Crystal, Symmetry, Case, Method, Remark, Result
Na2PtC2, P-3m1, "neutral copper interstitial, relative to the pure elements, supercell of 30 atoms", PBEsol, doubtful: it includes the strain energy of another functional's geometry, E_f 0.58 eV
GaAl2, C2/c, "(001) surface, 6.9 Å film", MACE-MPA-0 (machine-learned potential), -, γ_surf 0.62 J m⁻²
(100) Li2Sr2CTe surface, Pmn21, 8.2 Å thick film, PBEsol, -, VBM depth below vacuum 2.51 eV
Co, -, "(111) slab, ~8 Å thick", PBEsol, -, vacuum work function 5.11 eV